Computed values

methylated amorphous SiO2 (a model of SiOCH), with 2.8 Si-CH3 and 1.4 OH per nm², reaction [C2H3O2]* + Ru(PhEt)(Et-chd) → [C2H3O2]Ru(PhEt)* + Et-chd (Ru(PhEt)(Et-chd) = (1-ethyl-1,4-cyclohexadiene)(ethylbenzene)ruthenium) at a full inhibitor layer of acetic acid (bound by AcOH + OH* → C2H3O2* + H2O; 0.7 per nm²), 1.45 nm² cell, gas at 10 Pa | transition-state theory on HSE06-D3(BJ)//r2SCAN+rVV10 (remark: not checked against measurements; no saddle was found; one patch of a glass that a learned potential made; the products lie above the transition state; the slab may have a lower form; with estimated vibrations) | log10 of the reaction probability per collision (250 °C): -25.5
adsorbate-free (111) surface of CoSi$_2$ whose outermost trilayer is Si-Co-Si, reaction [C4H9S]* + MoCl5 → Cl* + [C4H9S]MoCl4 at a full inhibitor layer of butanethiol (bound by BuSH → C4H9S* + H*; 3.6 per nm²), at a gas pressure of 10 Pa, in a 1.10 nm² simulation cell | transition-state theory on rev-vdW-DF2//r2SCAN+rVV10 (remark: not checked against measurements; each molecule is taken to wait as the bound ion; the adsorbed precursor is ionized, so this holds only at about one per cell; with estimated vibrations) | Arrhenius activation energy of the reaction from the adsorbed state (400 °C): 1.90 eV | log10 of the rate constant of the reaction from the adsorbed state in s⁻¹ (400 °C): -3.0
a-HfO$_2$ slab with 6.7 surface OH per nm², reaction O-[C3H9Si]* + HfI4 → O-HfI3* + [C3H9Si]I at a full inhibitor layer of (dimethylamino)trimethylsilane (bound by SiMe3(NMe2) + H* → SiC3H9* + C2H7N; 2.5 per nm²), at a gas pressure of 10 Pa, in a 1.19 nm² simulation cell | transition-state theory on optB88-vdW//r2SCAN+rVV10 (remark: not checked against measurements; one patch of a glass that a learned potential made; with estimated vibrations) | log10 of the rate constant of the reaction from the adsorbed state in s⁻¹ (250 °C): -5.7
bare Cu(111), reaction CoCp(CO)2 → Co(C5H5)(CO)* + CO* (CoCp(CO)2 = dicarbonyl(cyclopentadienyl)cobalt) at a full inhibitor layer of acetylacetone (enol) (bound by Hacac → C5H7O2* + ½ H2; 2.7 per nm²), 1.48 nm² cell | optB88-vdW//r2SCAN+rVV10 (remark: not checked against measurements; the inhibitors move aside, over an unknown barrier) | reaction energy (from the separated reactants to the adsorbed products): -0.48 eV
4H-SiC(0001), with one OH on each top Si atom, reaction Ru(dmbd)(CO)3 → Ru(dmbd)(CO)2* + CO (Ru(dmbd)(CO)3 = tricarbonyl(2,3-dimethylbutadiene)ruthenium), 0.98 nm² cell | HSE06-D3(BJ)//r2SCAN+rVV10 (remark: not checked against measurements; on the hexagonally stacked one of this polytype's two terraces) | reaction energy (from the separated reactants to the separated products): 1.03 eV
bare W(110), reaction [C5H4N]* + Mo(cht)(CO)3 → [C5H4N]Mo(cht)(CO)2* + CO (Mo(cht)(CO)3 = tricarbonyl(cycloheptatriene)molybdenum) at a full inhibitor layer of pyridine (bound by pyridine → C5H4N* + ½ H2; 4.7 per nm²), 1.48 nm² cell | optB88-vdW//r2SCAN+rVV10 (remark: not checked against measurements; a spectator ligand has slipped on or left its metal) | reaction energy (from the separated reactants to the adsorbed products): 1.83 eV | reaction energy (from the separated reactants to the separated products): 2.03 eV
bare Ru(0001), reaction HfCp2Me2 → C12H15Hf* + H* (by C-H scission; HfCp2Me2 = bis(cyclopentadienyl)dimethylhafnium) at a full inhibitor layer of (dimethylamino)trimethylsilane (bound by SiMe3(NMe2) → SiC5H14N* + ½ H2; 1.9 per nm²), less one molecule per cell,, 1.57 nm² cell | rev-vdW-DF2//r2SCAN+rVV10 (remark: not checked against measurements; no path to this product was searched; the inhibitors move aside, over an unknown barrier) | reaction energy (from the separated reactants to the adsorbed products): -2.03 eV
hydroxylated h-La$_2$O$_3$(0001) with 10.0 OH nm⁻², bis(ethylcyclopentadienyl)ruthenium adsorbed on a full inhibitor layer of aniline (bound by aniline + OH* → C6H6N* + H2O; 3.3 per nm²), at a gas pressure of 10 Pa, in a 1.20 nm² simulation cell | transition-state theory on r2SCAN+rVV10 (remark: not checked against measurements; the slab has a lower form; the surface has many forms, and lower ones may exist; with estimated vibrations) | log10 of the equilibrium fractional coverage by the intact molecule, ignoring reactions (250 °C): -7.6
O-terminated TiN(111) with 1 ML O on the sites of the next N layer and H on 1/3 of the O atoms, bis(ethylbenzene)molybdenum adsorbed, 1.62 nm² surface unit cell | transition-state theory on r2SCAN+rVV10 (remark: not checked against measurements) | Arrhenius activation energy of molecular desorption (250 °C): 1.22 eV | log10 of the prefactor of molecular desorption in s⁻¹ (250 °C): 18.5 | log10 of the rate constant of molecular desorption in s⁻¹ (150 °C): 4.0 | log10 of the rate constant of molecular desorption in s⁻¹ (250 °C): 6.7 | log10 of the rate constant of molecular desorption in s⁻¹ (350 °C): 8.6 | log10 of the rate constant of molecular desorption in s⁻¹ (450 °C): 9.9
hydroxylated rutile-type SnO$_2$(110) with 4.7 μ1-OH and 4.7 μ2-OH per nm², reaction O-H* + Ru(EtCp)2 → O-Ru(EtCp)* + EtCpH (Ru(EtCp)2 = bis(ethylcyclopentadienyl)ruthenium) at a full inhibitor layer of (dimethylamino)trimethylsilane (bound by SiMe3(NMe2) + H* → SiC3H9* + C2H7N; 2.3 per nm²), 1.29 nm² surface unit cell | rev-vdW-DF2//r2SCAN+rVV10 (remark: not checked against measurements; from a constrained structure, not a true saddle; its electronic state is in doubt; sensitive to the slab's thickness) | transition-state energy (relative to the separated reactants): 5.36 eV | activation barrier (from the adsorbed state): 5.83 eV | shift of the transition-state energy by the inhibitor (inhibited less uninhibited surface, each at its best site): 4.11 eV
amorphous InGaZnO4 with 6.9 OH per nm², reaction O-H* + Ru(EtCp)2 → O-Ru(EtCp)* + EtCpH (Ru(EtCp)2 = bis(ethylcyclopentadienyl)ruthenium) at a full inhibitor layer of aniline (bound by aniline + OH* → C6H6N* + H2O; 4.3 per nm²), less one molecule per cell,, 1.16 nm² cell | optB88-vdW//r2SCAN+rVV10 (remark: not checked against measurements; a spectator ligand has slipped on or left its metal; one patch of a glass that a learned potential made; the slab has a lower form) | reaction energy (from the separated reactants to the adsorbed products): 1.88 eV
a-Al$_2$O$_3$ slab with 7.2 surface OH per nm², reaction O-H* + MoCl5 → O-MoCl4* + HCl at a full inhibitor layer of FC6H4NH2 (bound by FC6H4NH2 + OH* → C6H5NF* + H2O; 3.6 per nm²), less one molecule per cell,, at a gas pressure of 10 Pa, in a 1.11 nm² simulation cell | transition-state theory on r2SCAN+rVV10 (remark: not checked against measurements; one patch of a glass that a learned potential made; other bonds change too; the slab has a lower form; with estimated vibrations) | log10 of the net rate per site in s⁻¹, ignoring competing reactions (250 °C): 2.7 | log10 of the net rate per site in s⁻¹, ignoring competing reactions (400 °C): 2.0 | log10 of the net rate per site in s⁻¹, ignoring competing reactions (550 °C): 1.5